DFT results

1. Sr2PtAu3Ga4 in P-4m2: r2SCAN reflectance (450 nm) 62 %, reflectance (550 nm) 70 %, reflectance (633 nm) 70 %, reflectance (650 nm) 70 %
2. SrCo4Al8 in I4/mmm: r2SCAN reflectance (450 nm) 52 %, reflectance (550 nm) 45 %, reflectance (633 nm) 49 %, reflectance (650 nm) 50 %
3. Hf₃Rh₂CuZn₃ in P-62m, No. 189: r2SCAN reflectance (450 nm) 54 %, reflectance (550 nm) 50 %, reflectance (633 nm) 52 %, reflectance (650 nm) 53 %
4. HfPd₂Zn in Pmmn, No. 59: r2SCAN reflectance (450 nm) 49 %, reflectance (550 nm) 49 %, reflectance (633 nm) 50 %, reflectance (650 nm) 50 %
5. MnCr₂IrO₈ in Cmmm, No. 65: r²SCAN+U reflectance (450 nm) 26 %, reflectance (550 nm) 25 %, reflectance (633 nm) 29 %, reflectance (650 nm) 29 %
6. Ta5Si in Cmmm: r2SCAN reflectance (450 nm) 52 %, reflectance (550 nm) 57 %, reflectance (633 nm) 60 %, reflectance (650 nm) 60 %
7. Ac₂Ir₅B₄ in Fmmm, No. 69: r2SCAN reflectance (450 nm) 43 %, reflectance (550 nm) 51 %, reflectance (633 nm) 53 %, reflectance (650 nm) 53 %
8. Y2Pt4ZnSi3 in P-4m2: r2SCAN reflectance (450 nm) 38 %, reflectance (550 nm) 45 %, reflectance (633 nm) 54 %, reflectance (650 nm) 56 %
9. Ba2CuZn7 in P-4m2: r2SCAN reflectance (450 nm) 60 %, reflectance (550 nm) 65 %, reflectance (633 nm) 66 %, reflectance (650 nm) 66 %
10. CaScCu2Ga2 in P-3m1: r2SCAN reflectance (450 nm) 45 %, reflectance (550 nm) 51 %, reflectance (633 nm) 52 %, reflectance (650 nm) 52 %
11. Y₅ScS₆ in C2/m, No. 12: r2SCAN reflectance (450 nm) 42 %, reflectance (550 nm) 74 %, reflectance (633 nm) 84 %, reflectance (650 nm) 85 %
12. In₈Ga₆Sn in R-3, No. 148: r2SCAN reflectance (450 nm) 85 %, reflectance (550 nm) 85 %, reflectance (633 nm) 85 %, reflectance (650 nm) 85 %
13. SrNiAl₉ in P6₃/mmc, No. 194: r2SCAN reflectance (450 nm) 73 %, reflectance (550 nm) 68 %, reflectance (633 nm) 68 %, reflectance (650 nm) 68 %
14. Zr₆SnBi in Pm-3, No. 200: r2SCAN reflectance (450 nm) 45 %, reflectance (550 nm) 56 %, reflectance (633 nm) 57 %, reflectance (650 nm) 57 %
15. Rb2Na(CO3)2 in R-3m: r2SCAN reflectance (450 nm) 3 %, reflectance (550 nm) 1 %, reflectance (633 nm) 13 %, reflectance (650 nm) 12 %
16. Y4Rh3Ga in Pmm2: r2SCAN reflectance (450 nm) 51 %, reflectance (550 nm) 55 %, reflectance (633 nm) 57 %, reflectance (650 nm) 58 %
17. V₄Ru₄Rh₅ in I4/m, No. 87: r2SCAN reflectance (450 nm) 71 %, reflectance (550 nm) 71 %, reflectance (633 nm) 70 %, reflectance (650 nm) 70 %
18. TaCuZn in I4mm, No. 107: r2SCAN reflectance (450 nm) 42 %, reflectance (550 nm) 41 %, reflectance (633 nm) 50 %, reflectance (650 nm) 52 %
19. BaCaAuSi₃ in Fmmm, No. 69: r2SCAN reflectance (450 nm) 43 %, reflectance (550 nm) 44 %, reflectance (633 nm) 40 %, reflectance (650 nm) 40 %
20. Ba4Au3Ga in Pmm2: r2SCAN reflectance (450 nm) 33 %, reflectance (550 nm) 47 %, reflectance (633 nm) 53 %, reflectance (650 nm) 54 %
21. Ti₆PdN in P-1, No. 2: r2SCAN reflectance (450 nm) 52 %, reflectance (550 nm) 54 %, reflectance (633 nm) 57 %, reflectance (650 nm) 57 %
22. PrNiGe in Pnma, No. 62: r2SCAN reflectance (450 nm) 44 %, reflectance (550 nm) 42 %, reflectance (633 nm) 45 %, reflectance (650 nm) 45 %
23. CaMoNiP₂ in I-4m2, No. 119: r2SCAN reflectance (450 nm) 39 %, reflectance (550 nm) 50 %, reflectance (633 nm) 46 %, reflectance (650 nm) 46 %
24. Ba₄InP₄ in P4₂/nmc, No. 137: r²SCAN+rVV10 reflectance (450 nm) 27 %, reflectance (550 nm) 25 %, reflectance (633 nm) 24 %, reflectance (650 nm) 24 %